Simulation summary

PdAsS (C2/c) by r2SCAN+rVV10 -> net magnetic moment 0.0 μB per atom
rock salt thallium bromide (Fm$\bar{3}$m) by DFT (PBE) -> net magnetic moment 0.0 μB per atom